First-principles data

1. amorphous InGaZnO₄ (a-InGaZnO₄), H atom (neighbours In at 1.82 Å (which has 5 O), In at 2.16 Å (4 O); nearest O at 2.61 and 2.81 Å) at an O vacancy holding one H (charge -1; as H on metal; the missing O was bonded to 2 In and 1 Ga; nearest metals In at 1.9 Å, In at 2.5 Å, Ga at 3.1 Å, Ga at 3.7 Å and Ga at 3.8 Å): DFT (r2SCAN) (remark: such values missed their lab check, which had only other elements; a learned potential made the glass; it may ionize in a larger cell; metals trap two of the electrons, and in HSE06 such forms are almost never as stable as charge +1) ²H quadrupole coupling constant C_Q 0.059 MHz, η_Q 0.13